Calculated properties

NiRu3Sc2 (R-3m, No. 166), zirconium on the scandium site, 1 in 8
functional: DFT-r2SCAN
density of states within about 0.4 eV of the Fermi level: 0.807 states/eV per atom

fluorite-type CoSi2 (Fm-3m), Ti substituting for Si, 1 in 16
functional: r2SCAN+SOC
density of states within about 0.4 eV of the Fermi level: 0.386 states/eV per atom

ZrAuGe2 (P4/mmm), Pd substituting for Au, 1 in 8
functional: DFT-r2SCAN
density of states within about 0.4 eV of the Fermi level: 0.417 states/eV per atom

Ca3Ga2Ge2 (Immm, No. 71), neutral vacant germanium site, 35-atom cell
functional: r2SCAN+SOC
density of states within about 0.4 eV of the Fermi level: 0.324 states/eV per atom

Al2Co3Nb (P4/mmm, No. 123), gallium on the aluminum site, 1 in 8
functional: HSE12s
density of states within about 0.4 eV of the Fermi level: 0.354 states/eV per atom

Al2C4NbTi5 (P-3m1, No. 164)
functional: vdW-DF2
density of states within about 0.4 eV of the Fermi level: 0.370 states/eV per atom

Ca2Ga4SnZn3 (P-4m2, No. 115)
functional: DFT-r2SCAN
density of states within about 0.4 eV of the Fermi level: 0.232 states/eV per atom

B2NbO6Sr (R-3, No. 148), neutral vacant oxygen site, 30-atom cell
functional: BEEF-vdW
density of states within about 0.4 eV of the Fermi level: 0.401 states/eV per atom

MgNiSi (Pnma), Cu substituting for Ni, 1 in 8
functional: DFT-r2SCAN
density of states within about 0.4 eV of the Fermi level: 0.353 states/eV per atom

Y7Co2Te2 (Imm2), S substituting for Te (8-fold site), 1 in 6
functional: DFT-r2SCAN
density of states within about 0.4 eV of the Fermi level: 0.839 states/eV per atom

AuMg2Sr (Cmcm, No. 63), lanthanum on the strontium site, 1 in 8
functional: WC
density of states within about 0.4 eV of the Fermi level: 0.556 states/eV per atom

Rh2NiGa3 (P4/mmm)
functional: vdW-DF2
density of states within about 0.4 eV of the Fermi level: 0.458 states/eV per atom

CaO4Ti2 (Cmcm, No. 63), hafnium on the calcium site, 1 in 6
functional: DFT-HSE06
density of states within about 0.4 eV of the Fermi level: 0.130 states/eV per atom

Ca2Ir3O8 (R-3m, No. 166)
functional: DFT (LDA)
density of states within about 0.4 eV of the Fermi level: 0.563 states/eV per atom

Ba5Mg4Sr (P4/mmm, No. 123), lithium on the magnesium site (site 1 of 2), 1 in 16
functional: r2SCAN+SOC
density of states within about 0.4 eV of the Fermi level: 1.030 states/eV per atom

CoNiAs (Pnma), neutral As vacancy, 24-atom cell
functional: DFT-r2SCAN
density of states within about 0.4 eV of the Fermi level: 0.642 states/eV per atom
spin polarisation near the Fermi level: -20.16 %
net spin moment of the cell: 4.347 μB
largest spin moment on one atom: 1.585 μB

6R-tantalum disulfide (R3m, No. 160)
functional: vdW-DF2
density of states within about 0.4 eV of the Fermi level: 0.604 states/eV per atom

Sr3LaPd4 (P4/mmm), Ag substituting for Pd (8-fold site), 1 in 16
functional: DFT-r2SCAN
density of states within about 0.4 eV of the Fermi level: 0.377 states/eV per atom

Bi6In8Mg (R-3, No. 148), lead on the bismuth site, 1 in 12
functional: DFT-r2SCAN
density of states within about 0.4 eV of the Fermi level: 0.375 states/eV per atom

AlV3 (Pm-3n, No. 223), silver on the aluminum site, 12.5% Ag
functional: OFR2
density of states within about 0.4 eV of the Fermi level: 1.369 states/eV per atom
spin polarisation near the Fermi level: -0.10 %
net spin moment of the cell: 0.412 μB
largest spin moment on one atom: 0.015 μB

Mo6Ni7 (R-3m, No. 166)
functional: r2SCAN+rVV10
density of states within about 0.4 eV of the Fermi level: 1.122 states/eV per atom

tricopper silicide (Pmmn, No. 59), silver on the copper site (site 1 of 2), 1 in 24
functional: DFT-PBEsol
density of states within about 0.4 eV of the Fermi level: 0.262 states/eV per atom

HfScZr2 (Pnma, No. 62), tantalum on the zirconium site (site 2 of 2), 1 in 16
functional: DFT-HSE06
density of states within about 0.4 eV of the Fermi level: 0.625 states/eV per atom

CeNi9Si2 (I4_1/amd, No. 141), neutral silicon-on-nickel antisite defect (10-fold site), 24-atom cell
functional: r2SCAN+rVV10
remark: doubtful: the average over energy may be far from the value at the Fermi level itself, and can even change the other way
density of states within about 0.4 eV of the Fermi level: 1.036 states/eV per atom